First-principles data

Crystal  Space group  Case  Functional  Result
trigonal In3Al3P4As2  P3m1, #156  +1% biaxial strain in the (0001) plane  MS0  calculated smallest valence-to-conduction band gap at the same k-point 1.437 eV
C2H6Zn  P21/c  -  CAM-B3LYP  calculated smallest valence-to-conduction band gap at the same k-point 8.693 eV
triclinic C6H14N4O4Se2  P-1, #2  -  RS-DDH  calculated smallest valence-to-conduction band gap at the same k-point 4.773 eV
triclinic Cu2ZnTiS2Se2  P1, #1  -  GGA-PBEsol  calculated smallest valence-to-conduction band gap at the same k-point 0.955 eV
Pb2Ta2O7  C2/m  -  SG4  calculated smallest valence-to-conduction band gap at the same k-point 3.053 eV
hexagonal Hg3S2Te  P6_3mc, #186  -  ωB97X  calculated smallest valence-to-conduction band gap at the same k-point 3.408 eV
monoclinic Li4CdN2  C2/m, #12  +1.2% biaxial strain in the (0001) plane  PBE0-1/3  calculated smallest valence-to-conduction band gap at the same k-point 3.760 eV; median optical transition energy E_med 6.540 eV
CaB2O3F2  P31m  on the lattice of SrB2O3F2  HSE  calculated smallest valence-to-conduction band gap at the same k-point 8.249 eV; elastic constant C11 193.3 GPa; elastic constant C12 55.45 GPa; elastic constant C13 -13.55 GPa; elastic constant C33 97.28 GPa; elastic constant C44 -38.31 GPa